[Boltzmann equation in PET-MAD, on a structure that the potential relaxed and DFT didn't] Ca2LaLuGe2O9 (P21/c), temperature: 300: average lattice thermal conductivity at 300 K from the Boltzmann transport equation with a machine-learned potential = 1.74 W/m-K, κL along the highest-κL direction (BTE, MLIP, 300 K) = 2.10 W/m-K, lattice thermal conductivity along the least conductive direction at 300 K (BTE, machine-learned potential) = 1.50 W/m-K, κL anisotropy (max/min) at 300 K from the phonon BTE with an ML potential = 1.41, average lattice thermal conductivity without isotope scattering at 300 K from the Boltzmann transport equation with a machine-learned interatomic potential = 1.74 W/m-K, MLIP-BTE average phonon linewidth normalized by frequency at 300 K = 3.71 %